First-principles data

amorphous InGaZnO4, O atom (bonded to 1 In, 1 Ga and 2 Zn; 2.85 Å from the defect) at an O vacancy holding one H (charge -1; as H on metal; the missing O was bonded to 2 In, 1 Ga and 1 Zn; nearest metals Zn at 1.6 Å, Ga at 2.2 Å, In at 2.4 Å, Ga at 3.1 Å and In at 3.3 Å); HSE06 on r²SCAN geometries (remark: such values missed their lab check; a learned potential made the glass; metals trap two of the electrons, and in HSE06 such forms are almost never as stable as charge +1); quadrupole coupling C_Q of ¹⁷O 2.64 MHz